Computed values

Calculations on an O atom (bonded to 2 In and 1 Zn at 1.91 to 2.07 Å) in low-density amorphous structure of InGaZnO<sub>4</sub> at 4.75 grams per cubic centimetre (undefected host, quenched structure no. 4) with LAK on r²SCAN geometries (remark: such values missed their lab check; a learned potential made the glass; the sign means little, as η is near 1) yield a ¹⁷O NMR quadrupolar coupling parameter C_Q of -5.19 MHz.